First-principles data

In experiments on CuAlTe2 (chalcopyrite, I-42d), the density is 5.5 g/cm³. With r2SCAN+rVV10, we obtain for CuAlTe₂ (P2₁/c) a density of 5.73 g/cm³, an energy above competing phases of 116 meV/atom and a cohesive energy of 3.50 eV/atom.
Calculations on MgHfSi₂O₇ (Imma) with r2SCAN meta-GGA yield a formation energy of -3.15 eV/atom.